DFT results

NaAlGe(1 0 0) (P4/nmm), 8.3 Å thick film by DFT (PBEsol) => surface energy σ 0.6 J/m^2
AuCu (P-6m2), (11-20) surface, 7.1 Å film by PBEsol+D3(BJ) => density of states within about 0.2 eV of the Fermi energy 0.287 states/eV per atom
BN (F-43m) by HSE06@PBE => computed energy gap 5.8 eV [experiment: band gap = 6.0 eV (cubic, uncertainty 0.5 eV, X-ray emission spectra)]
W3ReS6Se2 (Cm), phosphorus at the selenium position (P_{Se}) (next to 2 Re and 1 W), 25% P-doped by DFT (PBE) (remark: doubtful) => density of states within about 0.4 eV of the Fermi energy 0.155 states/eV per atom
CoAg (P-6m2) by PET-OMat-S (machine-learned potential) => atomic volume 15 Å^3/atom
Hf2GeSiO8 (I-4m2), neutral oxygen vacancy (V_{O}) (next to 1 Si), vs. pure elements, 36 atoms/cell by DFT-LDA (remark: doubtful: it includes the strain energy of another functional's geometry) => energy of formation 6.2 eV
Cd2SeTe(11-20) (P3m1), 6.6 Å thick film by HSE06+D3(BJ) => computed minimum vertical band gap 2.659 eV
AuBr (P42/ncm) by DFT-LDA => electron band mass 0.42 mₑ
Lu4SO5 (C2) by MACE-MPA-0+D3(BJ) (machine-learned potential) => compression modulus 124 GPa
Al2TaNbO8 (Cm), germanium at the aluminum position (Ge_{Al}) (site 1 of 2), 1-in-6 replacement by SevenNet-0 (machine-learned potential) => substitution energy 4.4 eV
TiIrO4 (Cmmm), (100) surface, 9.6 Å film by DFT-LDA (remark: doubtful: it includes the strain energy of another functional's geometry) => surface energy σ 1.8 J/m^2
Sb6STe8 (P-1), neutral antimony vacancy (V_{Sb}) (next to 2 S and 4 Te), vs. pure elements, 30 atoms/cell by r2SCAN+D3(BJ) (remark: doubtful: it includes the strain energy of another functional's geometry) => energy of formation 1.4 eV